La3PbC (R-3m) / r²SCAN+SOC / density of states within about 0.4 eV of the Fermi level: 0.515 states/eV per atom
Mo$_5$RuPtAl (Pmm2), neutral missing ruthenium atom, 32-atom cell / r²SCAN / density of states within about 0.4 eV of the Fermi level: 0.643 states/eV per atom
Ti$_3$V$_2$CN$_4$ (I4mm), neutral missing titanium atom (site 3 of 3), 50-atom cell / r²SCAN / density of states within about 0.4 eV of the Fermi level: 0.490 states/eV per atom
Zr$_5$Si$_3$ (Fmmm), aluminum substitutional on silicon (9-fold site), 1 in 12 / r²SCAN / density of states within about 0.4 eV of the Fermi level: 0.903 states/eV per atom
NpIrSn (P$\bar{6}$2m), antimony substitutional on tin, 1 in 9 / LDA / density of states within about 0.4 eV of the Fermi level: 2.209 states/eV per atom / spin polarisation near the Fermi level: 84.79 % / net spin moment of the cell: 30.52 μB / largest spin moment on one atom: 3.266 μB
Ba$_2$Ag (P31m) / HSE12s / density of states within about 0.4 eV of the Fermi level: 1.042 states/eV per atom
L12 TiPt$_3$, silver substitutional on titanium, 1 in 8 / PBEsol (remark: doubtful) / density of states within about 0.4 eV of the Fermi level: 0.457 states/eV per atom
ordered BaMg$_{0.5}$Zn$_{1.5}$Si$_2$ (P$\bar{4}$m2) / r²SCAN+SOC / density of states within about 0.4 eV of the Fermi level: 0.228 states/eV per atom